DFT results

When the nitrogen interstitial next to a monovacancy in ruthenium (Ru) (P63/mmc) is calculated with PBEsol + defect scattering theory, the average residual resistivity per at.% over crystal directions, dilute limit is 9.64 μΩ cm per at.%.
We ran r²SCAN + defect scattering theory on the nitrogen interstitial next to a vacancy on the ruthenium sublattice in ruthenium aluminide (RuAl) (Pm-3m) (remark: not checked against measurements) and found that its residual resistivity increase per at.% of defects, dilute limit is 10.1 μΩ cm per at.%.
We ran r²SCAN + defect scattering theory on the oxygen interstitial next to a vacancy on the titanium sublattice in pentatitanium trisilicide (Ti5Si3) (P63/mcm) (Ti vacancy on the 4d site) (remark: not checked against measurements; only the initial slope, as a whole at.% may add far less; only metastable, as the same atoms are lower as a pair) and found that its average residual resistivity per at.% over crystal directions, dilute limit is 120 μΩ cm per at.%, its Δρ0,a/c in the dilute limit is 142 μΩ cm per at.% and its specific residual resistivity along the c axis (dilute limit) is 76.2 μΩ cm per at.%.
When the carbon interstitial next to a vacancy on the nickel sublattice in NiAl3 (Pnma) is calculated with LAK + defect scattering theory (remark: not checked against measurements; a host atom left its site as it relaxed; another form has nearly the same energy), the average residual resistivity per at.% over crystal directions, dilute limit is 48.9 μΩ cm per at.%.
We ran LAK + defect scattering theory on interstitial O next to a vacancy of Al in Al3Y (P63/mmc) (in a hole beside the vacant site) (remark: not checked against measurements) and found that its average residual resistivity per at.% over crystal directions, dilute limit is 62.0 μΩ cm per at.%.
When the rearranged defect that started as C on the Al site in IrAl3 (P63/mmc) (initially on the 4f Al site) is calculated with RPBE + defect scattering theory (remark: not checked against measurements; the lattice has imaginary phonons in one or more functionals; may not be converged with the cell's size; a host atom left its site as it relaxed; may depend on the cell's size; another form has nearly the same energy), the average residual resistivity per at.% over crystal directions, dilute limit is 99.9 μΩ cm per at.%.
We ran LAK + defect scattering theory on Cl on Si's site near Si on Ni's site in nickel monosilicide (NiSi) (Pnma) (remark: not checked against measurements; another form has nearly the same energy) and found that its average residual resistivity per at.% over crystal directions, dilute limit is 41.5 μΩ cm per at.%.
We ran PBEsol + defect scattering theory on the chlorine interstitial in Al3Cu2 (P-3m1) (after kicking one copper atom out of its site) (remark: not checked against measurements; less reliable, as a host atom has left its site) and found that its average residual resistivity per at.% over crystal directions, dilute limit is 29.7 μΩ cm per at.%.
When the rearranged defect that began as C on W's site in Al5W (P6322) is calculated with LAK + defect scattering theory (remark: not checked against measurements; only the initial slope, as a whole at.% may add far less; a host atom left its site as it relaxed), the average residual resistivity per at.% over crystal directions, dilute limit is 86.9 μΩ cm per at.%.
We ran LAK + defect scattering theory on the titanium interstitial next to a vacancy on the cobalt sublattice in cobalt disilicide (CoSi2) (Fm-3m) (in a hole beside the vacant site) (remark: not checked against measurements; probably only metastable against splitting into two defects) and found that its residual resistivity increase per at.% of defects, dilute limit is 17.0 μΩ cm per at.%.
When the hydrogen interstitial next to a vacancy on the aluminum sublattice in copper dialuminide (CuAl2) (I4/mcm) is calculated with LAK + defect scattering theory (remark: not checked against measurements), the average residual resistivity per at.% over crystal directions, dilute limit is 8.59 μΩ cm per at.%.
We ran r²SCAN + defect scattering theory on interstitial O in TiSi2 (Cmcm) (remark: not checked against measurements) and found that its average residual resistivity per at.% over crystal directions, dilute limit is 32.0 μΩ cm per at.%, its b-axis residual resistivity per atomic percent in the dilute limit is 53.1 μΩ cm per at.% and its specific residual resistivity along the c axis (dilute limit) is 23.7 μΩ cm per at.%.